| Formula | Space group | Case | Method | Remark | Result |
|---|---|---|---|---|---|
| wurtzite AlN with In on 25% of the cation sites, with the dopants filling adjacent basal planes in turn | - | stress-free, Al36In12N48 cell | r2SCAN | the same calculation in r2SCAN+rVV10 missed its lab check | optical permittivity perpendicular to c 4.81; optical permittivity along c 5.11 |
| free-standing monolayer h-BN with a four-atom hole (one N and its three neighbours) whose 6 rim atoms each carry one H, plus one adsorbed Pt atom | - | where it lands | r2SCAN+rVV10 | this method missed its lab check | distance from the sheet's mid-plane 2.00 Å |
| SrRuO3(001)/wz-AlN(0001)/SrRuO3(001) heterostructure in short circuit with SrO electrode termination at both interfaces | - | 8 cation planes thick, cubic perovskite SrRuO3 strained to fit the film, abrupt single-domain model | RPBE on r2SCAN+rVV10 geometries | the same calculation in r2SCAN+rVV10 missed its lab check; an electrode reconstructed; carriers spilled into the film in r2SCAN+rVV10, so barriers and fields reflect a pinned band edge, not the interface; includes any change in the interface's bonding | change in the electron barrier on polarization switching (pointing away from the electrode minus toward it) 4.59 eV |
| gas-phase dissociative ionization e⁻ + ZnMe(OAc) → Zn(OAc)⁺ + CH3 + 2 e⁻ | - | - | PBE0-D3(BJ)//ωB97X-D3(BJ) | not checked against measurements | thermochemical threshold energy at 0 K 11.04 eV |
| O-deficient, N-doped tetragonal HfO2 (P42/nmc) with 9.38% N on anion sites and 4.69% compensating vacancies on O sites | - | stress-free, Hf32O55N6 cell | r2SCAN+rVV10 | this method missed its lab check | energy relative to the polar Pca21 phase -16.6 meV per formula unit |
| Ir(111) with a terrace Cl coverage of 1.0 nm⁻² | - | etch step *IrCl2 + *Cl → IrCl3(g) (the Ir is an adatom, and takes Cl from the terrace), 1.02 nm² cell | r2SCAN+rVV10 | not checked against measurements; the initial surface has a lower form | reaction energy (to the adsorbed product in its lowest form found) 0.04 eV |
| bare Ru(0001) | - | reaction SiH2(NEt2)2 → SiH(NEt2)2* + H* (SiH2(NEt2)2 = bis(diethylamino)silane), 1.57 nm² cell | optB88-vdW//r2SCAN+rVV10 | not checked against measurements | reaction energy (from the separated reactants to the adsorbed products) -3.69 eV |
| gaseous HfF2Cl2 | - | name: dichlorodifluorohafnium | CCSD(T)//ωB97X-D3(BJ) | not checked against measurements | vertical ionization energy 12.37 eV; adiabatic ionization energy 11.68 eV; adiabatic electron affinity 0.83 eV; anion vertical detachment energy 2.29 eV |
| hydroxylated monoclinic ZrO2(-111) with 4.5 bridging OH nm⁻² | - | reaction O-H* + MoOF4 → O-MoOF3* + HF, 1.33 nm² cell | ωB97M-V//r2SCAN+rVV10 | not checked against measurements | reaction energy (from the separated reactants to the adsorbed products) -3.22 eV |
| Nb2C | Pnma | r2SCAN structure, axes b < c < a | HSE06 + Boltzmann transport with a constant relaxation time | the same calculation in r2SCAN missed its lab check on Hall coefficients for a constant mean free path | ordinary weak-field Hall coefficient at 295 K (negative if electron-like) (field along a) -11.0 ×10⁻¹⁰ m³/C; ordinary weak-field Hall coefficient at 295 K (negative if electron-like) (field along b) -48.9 ×10⁻¹⁰ m³/C; ordinary weak-field Hall coefficient at 295 K (negative if electron-like) (field along c) -18.8 ×10⁻¹⁰ m³/C; ordinary weak-field Hall coefficient at 295 K (negative if electron-like) (averaged over directions) -26.2 ×10⁻¹⁰ m³/C |
| gold | #225 | freestanding NW (wire axis ∥ [111], D = 0.77 nm), 19 atoms per repeat | r2SCAN | - | share of the bulk's bonds lost in the ideal cut (bonds of up to 3.5 Å) 37 %; share of undercoordinated atoms in the ideal cut 95 % |
| Ir_i in amorphous Ti37Al27C36 | - | relaxed from the largest voids, mean over sites | PBEsol on r2SCAN geometries | not checked against measurements; a learned potential made the glass | solution energy (against bulk Ir) -1.42 eV |